Simulation summary

When a (010)-oriented monoclinic AgAlTeSe surface [Cc] (top layer AlSe, then AgTe, from the bulk band edges) is calculated with HSE06 hybrid DFT, the electron affinity χ is 3.8 eV.
When a pair made of Sc replacing Hf and F replacing O in monoclinic hafnium dioxide is calculated with HSE06 hybrid DFT (remark: shallow levels aren't counted), the max. stable charge state is 1 e and the lower limit of the stable charge-state range is -1 e.
We ran r2SCAN meta-GGA on the (110) surface of orthorhombic nickel bismuthide (NiBi) [Cmcm] (top layer Bi, then Ni) and found that its work function is 4.0 eV.
We ran r2SCAN meta-GGA on the (110) surface of CdSO4 [Cmcm] (ending in half a plane of Cd over O, from the bulk band edges) and found that its ionisation energy is 7.1 eV.
We ran r2SCAN meta-GGA on the (010) surface of Mg2Cu [Fddd] (ending in half a plane of Mg2Cu2 over Mg) and found that its work function is 3.6 eV.
We ran r²SCAN+rVV10 with HSE06 band edges on the P self-interstitial in trigonal SrCa₂P₂ [P3̄m1] (defect formation energy minimized over growth conditions) (remark: further charges may be stable) and found that its E_f(q = -3, EF = E_VBM) is 7.36 eV.
We ran HSE06 hybrid DFT on the (01-120) surface of CdGa4As4S [R3m] (ending in S over CdGa4As4, from the bulk band edges) and found that its ionisation energy is 5.4 eV.
We ran DD-RSH-CAM on Br on Se's site in ScSiSe3 [R-3] and found that its transition level ε(1+/0) measured from the VBM is 2.26 eV and its transition level ε(1+/0) measured down from the CBM is 0.11 eV.
We ran r²SCAN+rVV10 with HSE06 band edges on antisite Dy on the Rb sublattice in rhombohedral RbDyS₂ [R3̄m] (remark: further charges may be stable) and found that its N_unpaired (excluding 4f, q = +2) is 0.00 and its N_unpaired (excluding 4f, q = +1) is 1.
We ran r2SCAN meta-GGA on a (102)-oriented orthorhombic Ca₃MgO₄ surface [Pmmm] (top layer Ca₃MgO₄, then Ca₃MgO₄) and found that its specific surface energy is 0.8 J m-2.
When monoclinic C₁₄H₁₀Cl₄Fe₂N₈ [P2₁/c] is calculated with HSE06 hybrid DFT, the calculated band gap of the monolayer is 2.75 eV.
When a (001)-oriented orthorhombic MnPd₃Pt₂ surface [Cmmm] (top layer PdPt₂, then MnPd₂) is calculated with r2SCAN meta-GGA, the work function is 5.4 eV.
We ran r²SCAN with HSE06 band edges on antisite F on the P sublattice in tetragonal BaZnPF [P4/nmm] (remark: further charges may be stable) and found that its transition level ε(2+/0) measured from the VBM is 0.67 eV and its transition level ε(2+/0) measured down from the CBM is 0.56 eV.
We ran r2SCAN meta-GGA on hexagonal Ba₃MnN₃ [P6₃/m] and found that its ΔHf is -0.8 eV per atom.
We ran r²SCAN+rVV10 on a (010)-oriented orthorhombic MgZnSe₂ surface [Pmn2₁] (top layer MgSe, then MgSe, from the bulk band edges) and found that its ionisation energy is 6.2 eV.
When Si replacing Ga in tetragonal zinc gallium sulfide (ZnGa₂S₄) [P4̄2m] (defect formation energy minimized over growth conditions) is calculated with r²SCAN with HSE06 band edges (remark: further charges may be stable), the E_form (EF at midgap) is 0.27 eV.
We ran r2SCAN meta-GGA on a (010)-oriented orthorhombic Ho₂FeC₄ surface [Ibam] (top layer Ho, then C) (remark: 4f moments left out) and found that its μ_loc (topmost Fe atoms) is 0.61 Bohr magnetons.
We ran r2SCAN meta-GGA on a (001)-oriented monoclinic CsLaP₄O₁₂ surface [P2₁] (top layer O (out of PO), then P (out of PO) and O) and found that its specific surface energy is 0.3 J m-2.
We ran r²SCAN on a learned potential's paths on migration of the B vacancy in tetragonal Mg₂NiRh₅B₂ [P4/mbm] (path: the easiest that leads in all three directions) and found that its migration barrier Em for 3D percolation is 2.75 eV.
When a pair made of N replacing O and F replacing O in alpha-aluminium oxide [R3̄c] is calculated with PBE0, the binding energy Eb (F_O¹⁺ + N_O²⁺ ⇌ (F_O-N_O)³⁺, positive means attraction) is -0.60 eV, the binding energy Eb (F_O¹⁺ + N_O¹⁺ ⇌ (F_O-N_O)²⁺, positive means attraction) is -0.15 eV, the binding energy Eb (F_O¹⁺ + N_O⁰ ⇌ (F_O-N_O)¹⁺, positive means attraction) is 0.15 eV, the binding energy Eb (F_O¹⁺ + N_O¹⁻ ⇌ (F_O-N_O)⁰, positive means attraction) is 0.73 eV and the binding energy Eb (F_O¹⁻ + N_O¹⁻ ⇌ (F_O-N_O)²⁻, positive means attraction) is -0.06 eV.
When N replacing Se in tetragonal CdZn₃Se₄ [P4̄m2] (2g position, fractional coordinates 0, 0.5, 0.62, growth environment where the defect forms most readily) is calculated with r²SCAN+rVV10 with HSE06 band edges, the E_form (EF at midgap) is 1.99 eV.
We ran HSE06 hybrid DFT on Mn hopping between interstitial positions in β-gallia (doubly positive, unpaired electrons: 5) and found that its migration energy barrier along the [0 1 0] direction is 0.72 eV.
When a Te vacancy in rhombohedral RhTe₆I₃ [R3̄c] is calculated with r²SCAN+rVV10 with HSE06 band edges (remark: further charges may be stable), the transition level ε(2+/1+) measured from the VBM is 0.29 eV, the transition level ε(2+/1+) measured down from the CBM is 1.14 eV, the transition level ε(1+/0) measured from the VBM is 0.65 eV, the transition level ε(1+/0) measured down from the CBM is 0.78 eV, the transition level ε(0/2-) measured from the VBM is 1.26 eV and the transition level ε(0/2-) measured down from the CBM is 0.17 eV.
When F replacing O in ferroelectric orthorhombic zirconium oxide (4a (0.13, 0.43, 0.36)) is calculated with HSE06 hybrid DFT (remark: further charges may be stable), the E_ZPL (hole capture, initial charge 0) is 5.14 eV, the lattice reorganization energy λ (h⁺ capture, initial q = 0) is 0.97 eV, the mean phonon energy of the q → q + 1 hole-capture transition with q = 0 is 65 meV, the Huang–Rhys factor (lower bound) for hole capture in the 0 charge state is 14.9, the ΔEb (classical, nonradiative hole capture, q = 0) is 4.48 eV and the free-to-bound emission peak (radiative hole capture, initial q = 0) is 4.17 eV.